First-principles data

Cs2Rb2K4PdPt3Te8 in #1; GGA-PBEsol (remark: doubtful); mean electron mass 0.48 m_e
KClF6 in #148; GGA-PBEsol (remark: doubtful); mean electron mass 2.99 m_e
LaAgOSe in #129; HISS+SOC; mean electron mass 0.30 m_e
BaAl2Se4 in #66; DFT-LDA; mean electron mass 0.52 m_e
Ba3SrPBr5 in #44; optB88-vdW; mean electron mass 0.48 m_e
Cd3HgMg2O6 in #1; MS0; mean electron mass 0.19 m_e
La4SiGeBr4 in #10; EV93 (remark: doubtful); mean electron mass 0.45 m_e
Ba2SrZr2PbO9 in #164; mBEEF; mean electron mass 0.61 m_e
CaMgHg2Zn3S7 in #8; r²SCAN; mean electron mass 0.22 m_e
CsTiTeSe in #9; r²SCAN (remark: doubtful); mean electron mass 1.83 m_e
Cs2TeO4 in I4/mmm; r²SCAN; mean electron mass 0.73 m_e
Na2RaSnSe4 in #121; HSE; mean electron mass 0.25 m_e